Computed values

Q: What does harmonic transition-state theory on r²SCAN+rVV10//rev-vdW-DF2 give for the surface reaction H2O(ad) → OH(ad) + H(ad) on ethylbenzene-modified Ru(0001) (1.3 molecules nm⁻²) (1.59 nm² cell, PhEt: ethylbenzene) (remark: the same calculation in rev-vdW-DF2 missed its lab check on clean surfaces' barriers)?
A: The log10(k_f/s⁻¹) at 200 °C is 7.9, the log10(k_f/s⁻¹) at 300 °C is 8.8, the log10(k_f/s⁻¹) at 400 °C is 9.4 and the log10 of the reverse reaction rate per site in s⁻¹ at unit coverages and 300 °C is 3.6.